Calculated properties

SrLaGaO4 (space group I4mm), -0.75% biaxial strain in the (110) plane
functional: PBE+D3
E_strained − E_unstrained: 1.427 meV atom⁻¹
mean biaxial stress (tension positive): -2.105 GPa

MgSnN₂ (space group P3m1, no. 156), -3% biaxial strain in the (0001) plane, other dimensions held
functional: MACE-MPA-0+D3(BJ) (machine-learned potential)
E_strained − E_unstrained: 27.31 meV atom⁻¹
mean biaxial stress (tension positive): -11.20 GPa

LaIr₂Si₂ (space group P4/nmm, no. 129), +1% uniaxial strain along [001]
functional: GGA-PBEsol
E_strained − E_unstrained: 0.866 meV atom⁻¹
uniaxial tensile stress (negative in compression): 1.791 GPa

AgLaNCl (space group R3m), +2% biaxial strain in the (0001) plane
functional: SevenNet-l3i5 (machine-learned potential)
E_strained − E_unstrained: 7.113 meV atom⁻¹
mean biaxial stress (tension positive): 2.716 GPa